Q: What does rVV10 give for an antimony-for-sulfur substitution (SbS) (site 2 of 6) in WNbS3Se [P3m1] (substituted fraction x = 1/24)?
A: The density of states N(E) averaged over approximately E_F ± 0.4 eV is 0.496 states/eV per atom.

Q: What does GGA-PBEsol give for the NpS (001) surface [Fm-3m] (5.4 Å thick film)?
A: The work function φ is 3.1 eV.

Task: estimate the GGA-PBEsol result for the ordered MgS0.5Te0.5 (110) surface [I-42d] (4.3 Å thick film).
Answer: valence band maximum below the vacuum level 6.2 eV

Task: estimate the r²SCAN+rVV10 result for a germanium-for-gallium substitution (GeGa) in AlGa2ScN4 [Cmmm] (substituted fraction x = 1/8).
Answer: theoretical largest E_g near the Fermi energy 0.455 eV and theoretical occupied-unoccupied gap 0.000 eV

Task: estimate the HSE06 hybrid DFT result for a film, in (100) orientation, of SnZn2Sc2 (ca. 10 Å thick, in the ordered crystal's own setting, outermost Sc sites occupied by Y).
Answer: work function φ 3.2 eV

Q: What does MACE-MPA-0 (machine-learned potential) give for Pb substituting for Zn in Cu2ZnSnS4 [I-42m] (1 in 4)?
A: The substitutional energy is 1.6 eV.

Task: estimate the HISS result for the hexagonal Pt3U (0001) surface (5.0 Å thick film).
Answer: theoretical E_g 0.0 eV
When bulk Pt3U (P63/mmc) is measured, the band gap is 0 eV (a metal, no gap).

Q: What does r²SCAN+D3(BJ) give for a strontium-for-calcium substitution (SrCa) in Pt9YCa2 [C2/m] (substituted fraction x = 1/6)?
A: The density of states N(E) averaged over approximately E_F ± 0.4 eV is 0.584 states/eV per atom.

Q: What does r2SCAN meta-GGA give for GaZr3C [Cmcm]?
A: The theoretical E_g is 0.0 eV.

Task: estimate the PBEsol+DMFT result for the PdFe2Ti3 (110) surface [P4/mmm] (4.1 Å thick film).
Answer: highest long-lived on-site d-electron moment in the paramagnetic (PM) phase 0.229 Bohr magnetons, largest instantaneous d-shell magnetic moment 1.788 Bohr magnetons and m*/m_band 1.267

Task: estimate the r2SCAN meta-GGA result for Cu2Mg2Ca [C2/m].
Answer: density of states N(E) averaged over approximately E_F ± 0.2 eV 0.417 states/eV per atom

Task: estimate the HSE06 hybrid DFT result for Hg2CdTe3 [Cc].
Answer: theoretical lowest direct band-gap energy E_dir 0.437 eV

Q: What does r²SCAN+D3(BJ) give for an oxygen-for-fluorine substitution (OF) (5-fold site) in CuFr2F5 [P4/mmm] (doped with 10% oxygen) (remark: doubtful: the cells may differ in a second way, such as a distortion that only some of them made, so their differences needn't come from the stated change)?
A: The density of states N(E) averaged over approximately E_F ± 0.4 eV is 0.035 states/eV per atom, the electron spin polarization in an energy window around E_F is 49.47 %, the total spin magnetic moment of the cell is 3 Bohr magnetons and the maximum local spin moment is 1.203 Bohr magnetons.

Q: What does TM give for a bismuth-for-molybdenum substitution (BiMo) (site 2 of 2) in Mo2TiS6 [Cm] (substituted fraction x = 1/6)?
A: The density of states N(E) averaged over approximately E_F ± 0.4 eV is 0.379 states/eV per atom.

Q: What does LAK give for TlMoO4 [Cmmm]?
A: The net magnetic moment μ is 0.2 μB per atom.

Task: estimate the GGA-PBEsol result for a neutral Ag-on-Cu antisite in Sc4Pt2AgCu [R-3m] (32-atom cell).
Answer: density of states N(E) averaged over approximately E_F ± 0.4 eV 0.718 states/eV per atom